Simulation summary

| Formula | Space group | System | Theory | Result |
|---|---|---|---|---|
| ZrSi | Cmmm | on the lattice of TiSi | DFT (PBEsol) | minimum optical phonon frequency ω_min at the Γ point (imaginary modes negative) 197.8 cm^-1 |
| K3MnNiO4 | Cmcm | - | PBE+U | volume 18 Å³ per atom |